DFT results

CH3N(C)CH2CH* on Al/Co-terminated CoAl(110) by rev-vdW-DF2 (remark: this method missed its lab check; the program warned about an electronic state) => energy of formation from CH4(g), NH3(g) and H2(g) 3.75 eV
gas-phase reaction Al(CH3)Cl2 → AlCl + CH3Cl by r2SCAN-D4//PBE0-D3(BJ) (remark: not checked against measurements) => 298 K enthalpy of reaction 315.1 kJ/mol
N on O's site in amorphous In-Ga oxide (In:Ga = 3:1), charge +1, as N bonded to an O, with O bonded to Ga at 2.05 Å, In at 2.17 Å, In at 2.36 Å, and N bonded to In at 2.17 Å, In at 2.31 Å, In at 2.33 Å by DFT-r2SCAN (remark: a learned potential made the glass) => R_O-N 1.591 Å, highest harmonic wavenumber of the defect with the host atoms frozen 666 cm-1, Bader charge q_Bader of that O -0.96 e, Bader charge q_Bader of that N -0.92 e
amorphous Si3N4 with 4.3×10¹⁴ cm⁻² NH2 and 4.3×10¹⁴ cm⁻² NH, reaction Ru(tmm)(CO)3 → Ru(tmm)(CO)2* + CO (Ru(tmm)(CO)3 = tricarbonyl(trimethylenemethane)ruthenium) at a full inhibitor layer of HCOOH (bound by HCOOH + NH2* → CHO2* + NH3; 4.3 per nm²), less one molecule per cell,, in-plane cell area 1.16 nm², pressure of the gas 10 Pa by transition-state theory on ωB97M-V//r2SCAN+rVV10 (remark: not checked against measurements; an unconfirmed saddle; its edge-sharing tetrahedra may be unusually reactive; one patch of a glass that a learned potential made; the separated products may be too high; the slab has a lower form; with estimated vibrations) => log10(r_net / s⁻¹) per site at 150 °C, competing reactions neglected -11.4, log10(r_net / s⁻¹) per site at 250 °C, competing reactions neglected -9.3, log10(r_net / s⁻¹) per site at 350 °C, competing reactions neglected -7.8
gaseous NHMe, name: methylaminyl radical by ωB97M-V without VV10//ωB97X-D3(BJ) => dipole moment 1.99 D
intermediate in the aqueous cleavage of the Si-F bond of Si(SiH3)3-F (a cluster model of silicon after a halogen's etch) by OH⁻, no further explicit waters, etchant at 1 mol/L, associative path; at this point: adduct by B3LYP-D4/C-PCM => Si–F_LG distance (LG: leaving group) 1.791 Å, Si–O distance to the incoming group 1.711 Å, bond angle between the newly attached and departing groups 88 deg
gaseous CuF, name: copper monofluoride by ωB97M-V//ωB97X-D3(BJ) => energy change of the cation on relaxation from the neutral geometry -0.11 eV, energy change of the anion on relaxation from the neutral geometry -0.03 eV
electron-impact ion-pair formation from gas-phase InH2 giving InH⁺ and H⁻ by PBE0-D3(BJ)//ωB97X-D3(BJ) (remark: not checked against measurements) => thermochemical threshold at 0 K 8.76 eV